First-principles data

With HSE12, we obtain for the (11-20) surface of Cs5AuAs2 (R-3m) (9.2 Å film) a calculated band gap of 0.50 eV.

With HSE06 hybrid DFT, we obtain for BaTlAs (P3m1) a calculated band gap of 1.40 eV.

With r²SCAN+SOC, we obtain for the MgYAlGe2 (11-20) surface (#156) (6.4 Å slab) (remark: doubtful: the gap is so narrow that the bands may be crossed or inverted) a calculated band gap of 0.02 eV.

Calculations on a (100)-oriented film of CaPd2Sn (about 8 Å thick, orientation given in the ordered crystal's axes, with aluminum in place of the outermost tin) with HISS yield a calculated band gap of 0.00 eV.

With HSE06 hybrid DFT, we obtain for the (101) surface of Ta4VMo (P4/mmm) (12.1 Å film) a calculated band gap of 0.00 eV.

Calculations on MnFe4 (#69) with HSEsol yield a calculated band gap of 0.00 eV.

With r2SCAN meta-GGA, we obtain for the (001) surface of Ti3B3N (Cmcm) (6.0 Å film) a calculated band gap of 0.00 eV.

Calculations on the Ta2Co3Si (10-10) surface (#194) (4.2 Å slab) with HSE06 hybrid DFT yield a calculated band gap of 0.00 eV.

Calculations on the Pd2AgSn (110) surface (#225) (6.8 Å slab) with HSE06 hybrid DFT yield a calculated band gap of 0.00 eV.

Calculations on Ag2TcI6 (R-3) with HSE06 hybrid DFT yield a calculated band gap of 0.00 eV.

Calculations on the (110) surface of Zr4CoGa (P4/mcc) (9.2 Å film) with HSE12s yield a calculated band gap of 0.00 eV.

With r2SCAN meta-GGA, we obtain for ordered W0.25Mo0.75 (#225) a calculated band gap of 0.00 eV.